DFT results

* Sc2AlInO6 [P21/c]: r2SCAN+rVV10 cell volume per atom 10.5 Å3/atom